Calculated properties

At the r²SCAN ΔSCF level, an O atom (neighbours Ga at 1.86 Å (which has 3 O), In at 2.09 Å (5 O), In at 2.43 Å (6 O); 2.89 Å from the defect) at interstitial H (charge -1; as H on metal; nearest metals Ga at 1.5 Å, Ga at 3.0 Å, In at 3.0 Å, Ga at 3.1 Å and Ga at 3.2 Å) in amorphous In-Ga mixed oxide with a molar In-to-Ga ratio of 3:1 (remark: not checked against measurements; a learned potential made the glass; usually not the lowest form at this charge; without the cell's charged background, about 0.2 eV higher per unit of positive charge) shows a core-level O 1s binding-energy shift (relative to its element's mean in the defect-free film) of -0.56 eV.
At the PBEsol ΔSCF on r²SCAN+rVV10 geometries level, an O atom (in CO; bonded to C) of reacted COS (split into CO (on Co) and S (on Co and Si)) on pristine CoSi₂(111) terminated by a complete Si–Co–Si triple layer (adsorbed at an areal density of 0.91/nm²) (remark: not checked against measurements; other products may be lower) shows a core-level O 1s binding-energy shift (relative to O bonded to C in gaseous COS, after adding the adsorbate-free surface's work function) of -3.17 eV.
At the PBEsol ΔSCF on HSE06+D3(BJ) geometries level, an O atom (bonded to 3 Hf at 2.00 to 2.11 Å; 3.8 Å from the defect's centre; 4.4 Å into the amorphous HfO2 from the interface) at an O dangling bond (backed by three Hf) (charge -1; 2.0 Å into the amorphous HfO2 from the interface) in a stack of amorphous HfO₂ film on a monolayer of WS₂ (remark: atoms' shifts narrowly missed their lab check; one small model of the interface) shows a core-level O 1s binding-energy shift (relative to the same atom without the defect) of -0.29 eV, an initial-state part of the O 1s shift (relative to the same atom without the defect) of -0.29 eV and a final-state (screening) part of the O 1s shift (relative to the same atom without the defect) of 0.00 eV.
According to PBEsol ΔSCF on r²SCAN geometries, an O atom (bonded to 2 Hf at 1.95 to 1.97 Å with an angle of 108°; 2.7 Å from the defect's centre; 4.3 Å into the monoclinic HfO2(010) from the electrode's outer plane) at interstitial O (2.1 Å into the monoclinic HfO2(010) from the electrode's outer plane) in a stack of TiN(001)–monoclinic HfO₂(010)–TiN(001) sandwich structure (remark: atoms' shifts narrowly missed their lab check; one small model of the interface; the stack has a lower, rebuilt form; includes a wider rearrangement of the stack; atoms move off their sites; the shift's zero is unsure by a few tenths of an eV) has a core-level O 1s binding-energy shift (relative to the mean line 3 to 5.5 Å from the metal in the monoclinic HfO2(010) without the defect) of -1.14 eV, an initial-state part of the O 1s shift (relative to the mean line 3 to 5.5 Å from the metal in the monoclinic HfO2(010) without the defect) of -1.09 eV and a final-state (screening) part of the O 1s shift (relative to the mean line 3 to 5.5 Å from the metal in the monoclinic HfO2(010) without the defect) of -0.05 eV.
At the PBEsol ΔSCF on r²SCAN+rVV10 geometries level, an O atom (bonded to C, and to 2 Mo of the surface) of intact adsorbed CF3COOH on 0.5 ML O(3-fold hollow)/Mo(110)-(2×1) (adsorbed at an areal density of 0.89/nm²) (remark: not checked against measurements; at best metastable, as a reacted form is lower) shows a core-level O 1s binding-energy shift (relative to O bonded to C in gaseous CF3COOH, after adding the adsorbate-free surface's work function) of -1.38 eV.
At the LAK ΔSCF on r²SCAN geometries level, the O atom (of those within 4 Å) whose 1s level changes most at interstitial H (charge -1) in amorphous Ga-Zn mixed oxide with a molar Ga-to-Zn ratio of 1:2 (remark: not checked against measurements; a learned potential made the glass; without the cell's charged background, about 0.2 eV higher per unit of positive charge; some sites include a lasting rearrangement of the glass; most sites probably have a lower form) shows a core-level O 1s binding-energy shift (relative to its element's mean in the defect-free film, mean over 8 sites) of -0.13 eV, a core-level O 1s binding-energy shift (relative to its element's mean in the defect-free film, lowest of 8 sites) of -0.74 eV and a core-level O 1s binding-energy shift (relative to its element's mean in the defect-free film, highest of 8 sites) of 0.13 eV.
According to HSE06 ΔSCF on r²SCAN geometries, an O atom (neighbours Ga at 1.88 Å (which has 4 O), Ga at 1.95 Å (4 O), Ga at 2.02 Å (4 O); 1.68 Å from the defect) at an O vacancy (charge +2; the missing O was bonded to 1 In and 2 Ga; nearest metals Ga at 1.9 Å, Ga at 2.0 Å, In at 2.4 Å, Ga at 3.3 Å and Ga at 3.5 Å) in underdense amorphous InGaZnO₄ of density 4.75 g/cm³ (remark: not checked against measurements; a learned potential made the glass; without the cell's charged background, about 0.2 eV higher per unit of positive charge) has a core-level O 1s binding-energy shift (relative to its element's mean in the defect-free film) of 1.15 eV.
At the PBEsol ΔSCF on r²SCAN geometries level, B on Si's site next to Hf on Si's site in α-quartz SiO2 in P3221 (charge -1, atom: O with 1 B at 1.46 Å and 1 Hf at 1.89 Å, 1.5 Å from the defect) (remark: such values missed their lab check) shows a core-level O 1s binding-energy shift (relative to the perfect crystal) of -2.87 eV.
According to r²SCAN ΔSCF on HSE06 geometries, an O atom (bonded to 3 Hf at 2.01 to 2.13 Å; 0.1 Å from the defect's centre; 4.3 Å into the amorphous HfO2 from the interface) at an O vacancy (charge +2; 4.2 Å into the amorphous HfO2 from the interface) in a stack of Si(001)–HfO₂ interface (remark: atoms' shifts narrowly missed their lab check; one small model of the interface; includes a wider rearrangement of the stack; atoms move off their sites; the defect has rebonded away from its first site; not converged with the cell's size) has a core-level O 1s binding-energy shift (relative to the mean line inside the amorphous HfO2 without the defect) of 0.83 eV.
At the r²SCAN ΔSCF on r²SCAN+rVV10 geometries level, an O atom (in ClMoO2; bonded to Mo, and to Hf of the surface; O-Mo 1.76 Å, O-surface Hf 2.29 Å) of the adsorbed product of the step MoO2Cl2 → MoO2Cl* + Cl* on clean m-HfO₂(-111) (adsorbed at an areal density of 0.76/nm²) (remark: not checked against measurements; the product may have lower forms) shows a core-level O 1s binding-energy shift (relative to O bonded to Mo in gaseous MoO2Cl2) of -1.85 eV, an initial-state part of the O 1s shift (relative to O bonded to Mo in gaseous MoO2Cl2) of -0.30 eV and a final-state (screening) part of the O 1s shift (relative to O bonded to Mo in gaseous MoO2Cl2) of -1.55 eV.
At the r²SCAN ΔSCF level, an O atom (neighbours Ga at 1.90 Å (which has 4 O), In at 2.09 Å (5 O), In at 2.29 Å (6 O), In at 2.29 Å (4 O); 2.69 Å from the defect) at an O vacancy (charge 0; the missing O was bonded to 3 In; nearest metals In at 2.0 Å, In at 2.1 Å, In at 2.3 Å, In at 2.9 Å and Zn at 3.2 Å) in amorphous mixed oxide of indium, gallium and zinc in the atomic proportions 10:1:1 (remark: not checked against measurements; a learned potential made the glass; it may ionize in a larger cell) shows a core-level O 1s binding-energy shift (relative to its element's mean in the defect-free film) of 0.55 eV.
According to PBEsol ΔSCF on r²SCAN+rVV10 geometries, an O atom (bonded to C; 4.1 Å above the adsorbate-free surface's top heavy atom) of intact adsorbed Mo(CO)6 on bare Si(100), with buckled dimers (p(2×2)) (coverage 0.85 per nm²) (remark: not checked against measurements; at best metastable, as a reacted form is lower; less sure, as electrons probably drifted into a level that the hole pulls down) has a core-level O 1s binding-energy shift (relative to O bonded to C in gaseous hexacarbonylmolybdenum) of -0.96 eV.
According to PBEsol ΔSCF on HSE06 geometries, an O atom (bonded to 2 Hf at 1.89 to 2.03 Å with an angle of 113°; 4.5 Å from the defect's centre; 0.3 Å into the monoclinic HfO2 from the interface) at an O vacancy with added 2 H (charge 0; 0.3 Å into the amorphous SiO2 from the interface) in a stack of monoclinic HfO₂(001)/amorphous SiO₂ stack (remark: atoms' shifts narrowly missed their lab check; one small model of the interface; atoms move off their sites) has a core-level O 1s binding-energy shift (relative to the same atom without the defect) of 0.09 eV, an initial-state part of the O 1s shift (relative to the same atom without the defect) of 0.11 eV and a final-state (screening) part of the O 1s shift (relative to the same atom without the defect) of -0.02 eV.
According to LAK ΔSCF on r²SCAN geometries, an O atom (neighbours Ga at 1.87 Å (which has 4 O), In at 2.13 Å (4 O), In at 2.28 Å (6 O), In at 2.40 Å (6 O); H at 2.15 Å; 2.15 Å from the defect) at an O vacancy holding one H (charge -1; as H on metal; the missing O was bonded to 2 In and 2 Ga; nearest metals In at 1.5 Å, Zn at 1.7 Å, In at 2.3 Å, Ga at 2.8 Å and Ga at 3.7 Å) in amorphous mixed oxide of indium, gallium and zinc in the atomic proportions 4:2:3 (remark: not checked against measurements; a learned potential made the glass; metals trap two of the electrons, and in HSE06 such forms are almost never as stable as charge +1; without the cell's charged background, about 0.2 eV higher per unit of positive charge) has a core-level O 1s binding-energy shift (relative to its element's mean in the defect-free film) of -0.22 eV.
According to r²SCAN ΔSCF, an O atom (neighbours Ga at 1.91 Å (which has 5 O), Zn at 1.94 Å (4 O), In at 2.07 Å (6 O)) in amorphous mixed oxide of indium, gallium and zinc in the atomic proportions 2:1:2 (quenched structure 1, no defects) (remark: not checked against measurements; a learned potential made the glass) has a core-level O 1s binding-energy shift (relative to its element's mean in the defect-free film) of -0.21 eV.
According to r²SCAN ΔSCF on r²SCAN+rVV10 geometries, an O atom (bonded to C, and to Ti of the surface; one of 2 alike) of intact adsorbed CO2 on clean (100) surface of TiN (adsorbed at an areal density of 0.86/nm²) (remark: not checked against measurements) has a core-level O 1s binding-energy shift (relative to O bonded to C in gaseous CO2, after adding the adsorbate-free surface's work function) of -7.27 eV, an initial-state part of the O 1s shift (relative to O bonded to C in gaseous CO2, after adding the adsorbate-free surface's work function) of -3.05 eV and a final-state (screening) part of the O 1s shift (relative to O bonded to C in gaseous CO2, after adding the adsorbate-free surface's work function) of -4.22 eV.
According to RPBE ΔSCF on r²SCAN+rVV10 geometries, an O atom (bonded to C) of intact adsorbed COS on Ir(111), with a quarter layer of O in fcc hollows (2×2) (coverage 0.98 per nm²) (remark: not checked against measurements; at best metastable, as a reacted form is lower) has a core-level O 1s binding-energy shift (relative to O bonded to C in gaseous COS, after adding the adsorbate-free surface's work function) of -4.57 eV.
At the r²SCAN ΔSCF on r²SCAN+rVV10 geometries level, an O atom (in C2H4O; bonded to C, and to Si of the surface; accepting an H bond from N) of reacted MeCHO (turned into C2H6NO (with NH2 from the slab, on Si)) on (0001)-oriented β-Si₃N₄ with surface concentrations of 6.0 × 10¹⁴ NH₂/cm² and 6.0 × 10¹⁴ NH/cm² (adsorbed at an areal density of 0.67/nm²) (remark: not checked against measurements; other products may be lower) shows a core-level O 1s binding-energy shift (relative to O bonded to C in gaseous MeCHO) of -3.10 eV, an initial-state part of the O 1s shift (relative to O bonded to C in gaseous MeCHO) of -1.23 eV and a final-state (screening) part of the O 1s shift (relative to O bonded to C in gaseous MeCHO) of -1.87 eV.
According to r²SCAN ΔSCF, an O atom (neighbours In at 2.03 Å (which has 4 O), In at 2.08 Å (6 O), In at 2.09 Å (5 O); 2.72 Å from the defect) at an O vacancy holding one H (charge +1; as H on metal; the missing O was bonded to 4 In; nearest metals In at 2.0 Å, In at 2.1 Å, In at 2.4 Å, In at 2.4 Å and In at 3.7 Å) in In₂O₃ (amorphous) (remark: not checked against measurements; a learned potential made the glass; without the cell's charged background, about 0.2 eV higher per unit of positive charge) has a core-level O 1s binding-energy shift (relative to its element's mean in the defect-free film) of 0.13 eV.
According to r²SCAN ΔSCF on HSE06 geometries, an O atom (bonded to 2 Si at 1.61 to 1.62 Å with an angle of 135°; 3.0 Å from the defect's centre; 3.1 Å into the amorphous SiO2 from the interface) at an O vacancy with added 2 F (charge 0; 0.4 Å into the amorphous SiO2 from the interface) in a stack of SiO2 on Si(001) (model 2) (remark: atoms' shifts narrowly missed their lab check; one small model of the interface) has a core-level O 1s binding-energy shift (relative to the same atom without the defect) of 0.27 eV.
At the PBEsol ΔSCF on HSE06 geometries level, an O atom (bonded to 4 Hf at 2.11 to 2.53 Å; 4.5 Å from the defect's centre; 3.4 Å into the amorphous HfO2 from the interface) at an O vacancy (charge +2; 4.1 Å into the amorphous HfO2 from the interface) in a stack of a-HfO₂/a-Al₂O₃ stack (remark: atoms' shifts narrowly missed their lab check; one small model of the interface) shows a core-level O 1s binding-energy shift (relative to the mean line inside the amorphous HfO2 without the defect) of 0.02 eV, an initial-state part of the O 1s shift (relative to the mean line inside the amorphous HfO2 without the defect) of 0.17 eV and a final-state (screening) part of the O 1s shift (relative to the mean line inside the amorphous HfO2 without the defect) of -0.15 eV.
At the r²SCAN ΔSCF on HSE06 geometries level, an O atom (bonded to 1 Si at 1.61 Å and 2 La at 2.37 to 2.44 Å; 0.2 Å into the amorphous HfO2 from the SiO2/HfO2 interface nearest the channel's upper face) in a stack of Si(001)/SiO₂/HfO₂ structure with lanthanum incorporated in the gate dielectric (remark: atoms' shifts narrowly missed their lab check; one small model of the interface; includes this model's interface dipole) shows a core-level O 1s binding-energy shift (relative to the mean line inside the amorphous SiO2 on the channel's upper face) of -1.70 eV.
At the LAK ΔSCF on r²SCAN geometries level, an O atom (of a hydroxyl; neighbours Ga at 1.92 Å (which has 4 O), Ga at 2.06 Å (5 O); H at 0.981 Å; 0.98 Å from the defect) at interstitial H (charge -1; as a hydroxyl; nearest metals Ga at 2.4 Å, Ga at 2.5 Å, Ga at 2.5 Å, Ga at 2.6 Å and Ga at 2.9 Å) in Ga₂O₃ (amorphous) (remark: a learned potential made the glass; metals trap two of the electrons, and in HSE06 such forms are almost never as stable as charge +1; without the cell's charged background, about 0.2 eV higher per unit of positive charge) shows a core-level O 1s binding-energy shift (relative to its element's mean in the defect-free film) of 1.35 eV.
At the HSE06 ΔSCF on r²SCAN geometries level, an O atom (of a hydroxyl; neighbours Ga at 1.92 Å (which has 5 O), In at 2.29 Å (6 O), In at 2.43 Å (5 O); H at 1.004 Å; 1.0 Å from the defect) at interstitial H (charge -1; as a hydroxyl; nearest metals Ga at 2.4 Å, Zn at 2.6 Å, Zn at 2.6 Å, In at 2.8 Å and Ga at 2.9 Å) in amorphous mixed oxide of indium, gallium and zinc in the atomic proportions 2:2:1 (remark: a learned potential made the glass; it may ionize in a larger cell; metals trap two of the electrons, and in HSE06 such forms are almost never as stable as charge +1; without the cell's charged background, about 0.2 eV higher per unit of positive charge) shows a core-level O 1s binding-energy shift (relative to its element's mean in the defect-free film) of 1.27 eV.
At the HSE06 ΔSCF level, an O atom (bonded to 1 H at 0.99 Å and 2 Hf at 2.06 to 2.12 Å; bonded to the added H; 1.7 Å into the amorphous HfO2 from the interface) at an O vacancy with added 2 H (charge +4; 0.3 Å into the amorphous In2O3 from the interface) in a stack of a-HfO₂/a-In₂O₃ stack (remark: atoms' shifts narrowly missed their lab check; one small model of the interface; includes a wider rearrangement of the stack; atoms move off their sites; the passivant doesn't stay bonded at the defect; includes this model's interface dipole) shows a core-level O 1s binding-energy shift (relative to the mean line inside the amorphous In2O3 without the defect) of 1.92 eV.
At the r²SCAN ΔSCF on r²SCAN+rVV10 geometries level, an O atom (in HO2; bonded to O, and to Si of the surface; accepting an H bond from O) of reacted O3 (split into OH (with H from the slab, on Si) and HO2 (with H from the slab, on Si)) on 4H-SiC(0001) surface with each topmost Si atom capped by one H atom (adsorbed at an areal density of 1.02/nm²) (remark: not checked against measurements; other products may be lower; less sure, as electrons probably drifted into a level that the hole pulls down) shows a core-level O 1s binding-energy shift (relative to O bonded to 2 O in gaseous O3) of -9.13 eV and a final-state (screening) part of the O 1s shift (relative to O bonded to 2 O in gaseous O3) of -3.01 eV.
At the r²SCAN ΔSCF on HSE06 geometries level, an O atom (bonded to 2 Al at 1.67 to 1.69 Å with an angle of 123°; 6.3 Å into the amorphous Al2O3 from the interface) in a stack of Ge(001)–Al₂O₃ interface (remark: atoms' shifts narrowly missed their lab check; one small model of the interface) shows a core-level O 1s binding-energy shift (relative to the mean line inside the amorphous Al2O3) of -1.08 eV.
According to LAK ΔSCF on r²SCAN geometries, an O atom (neighbours Zn at 1.89 Å (which has 3 O), In at 2.09 Å (4 O), In at 2.13 Å (6 O); 3.0 Å from the defect) at an O vacancy holding one H (charge -1; as H on metal; the missing O was bonded to 1 In and 3 Zn; nearest metals Zn at 2.0 Å, Zn at 2.1 Å, Zn at 2.4 Å, In at 2.5 Å and Zn at 3.1 Å) in amorphous In-Zn mixed oxide with a molar In-to-Zn ratio of 1:3 (remark: not checked against measurements; a learned potential made the glass; it may ionize in a larger cell; metals trap two of the electrons, and in HSE06 such forms are almost never as stable as charge +1; includes a lasting rearrangement of the glass; without the cell's charged background, about 0.2 eV higher per unit of positive charge) has a core-level O 1s binding-energy shift (relative to its element's mean in the defect-free film) of -0.67 eV.
According to r²SCAN ΔSCF, the Hᵢ–Hᵢ complex in corundum (Al₂O₃) (charge 0, atom: O with 4 Al at 1.87 to 2.01 Å, 1.8 Å from the defect) (remark: such values missed their lab check) has a core-level O 1s binding-energy shift (relative to the perfect crystal) of -0.07 eV, an initial-state part of the O 1s shift (relative to the perfect crystal) of 0.06 eV and a final-state (screening) part of the O 1s shift (relative to the perfect crystal) of -0.13 eV.
At the LAK ΔSCF on r²SCAN geometries level, an O atom (neighbours Zn at 1.84 Å (which has 4 O), Zn at 1.89 Å (4 O), Zn at 1.91 Å (3 O); 2.93 Å from the defect) at interstitial H (charge -1; as H on metal; nearest metals Zn at 1.6 Å, Zn at 1.7 Å, Zn at 3.2 Å, Zn at 3.2 Å and Zn at 3.2 Å) in amorphous Ga-Zn mixed oxide with a molar Ga-to-Zn ratio of 1:5 (remark: not checked against measurements; a learned potential made the glass; usually not the lowest form at this charge; without the cell's charged background, about 0.2 eV higher per unit of positive charge) shows a core-level O 1s binding-energy shift (relative to its element's mean in the defect-free film) of -0.97 eV.
According to HSE06 ΔSCF on r²SCAN geometries, an O atom (neighbours Ga at 1.84 Å (which has 4 O), Ga at 1.88 Å (4 O), Zn at 1.98 Å (4 O); 3.63 Å from the defect) at an O vacancy (charge 0; the missing O was bonded to 2 Ga and 1 Zn; nearest metals Ga at 1.3 Å, Ga at 1.3 Å, Zn at 3.0 Å, Zn at 3.0 Å and Zn at 3.5 Å) in amorphous In-Ga-Zn oxide (In:Ga:Zn = 1:3:6) (remark: not checked against measurements; a learned potential made the glass; includes a lasting rearrangement of the glass) has a core-level O 1s binding-energy shift (relative to its element's mean in the defect-free film) of 0.00 eV.
According to r²SCAN ΔSCF, F on O's site in cubic Y2O3 in Ia-3 (charge -1, atom: O with 4 Y at 2.21 to 2.30 Å and 1 F at 2.56 Å, 2.6 Å from the defect) (remark: such values missed their lab check) has a core-level O 1s binding-energy shift (relative to the perfect crystal) of -0.51 eV, an initial-state part of the O 1s shift (relative to the perfect crystal) of -0.50 eV and a final-state (screening) part of the O 1s shift (relative to the perfect crystal) of -0.01 eV.